DFT results

Ti3Zn2Ga (P4/mmm) by LAK → cell volume per atom 15.9 Å3/atom